Simulation summary

## W2MoTa in Fm-3m, No. 225
PBEsol results
Fermi velocity averaged over the Fermi surface: 7.877 10⁵ m/s
G_VRH: 121.2 GPa
Hill Young's modulus E_H: 318.4 GPa
C11: 470.1 GPa
C12: 190.8 GPa
C44: 110.3 GPa

## PtIrScMg in P4mm, No. 99
WC+SOC results
remark: doubtful
Fermi velocity averaged over the Fermi surface: 3.991 10⁵ m/s